Simulation summary

When the (Ge_Al + Ge_Al) complex in wurtzite AlN (charge +1, spin 1/2, about Cs symmetry, nucleus: Al with 4 N at 1.88 to 1.90 Å, 3.16 Å from the atom with the most spin, mean of 2 alike) is calculated with r²SCAN on HSE06 geometries (remark: this charge is never the stable one; the isotropic part lacks core polarization), the isotropic hyperfine parameter a for ²⁷Al is 13.8 MHz and the ²⁷Al anisotropic hyperfine constant b (A∥ = a + 2b) is 0.81 MHz.